Q: What does TASK give for F at an O vacancy near the interface of Al-doped HfO2/SiO2 on Si(001) (0.5 Å into the amorphous SiO2 from interface 2, the first interface of SiO2 with HfO2) (remark: one site in one model; one charge is only metastable; the passivant doesn't stay bonded at the defect; the same calculation in HSE06 missed its lab check)?
A: The E(0/-1) − EV, with EV of Si is -1.49 eV.

Q: What does TASK give for a V_Si defect near SiO2-covered Si(001) (model 3) (3.3 Å from interface 2 into the Si, bonded to 4 Si atoms) (remark: one site in one model; one charge is only metastable; the defect moves or rebonds away from this site; a nearby site is lower; its rebonding leaves an atom further out short of a bond; the same calculation in HSE06 missed its lab check)?
A: The E(+2/+1) − EV, with EV of Si is -0.43 eV.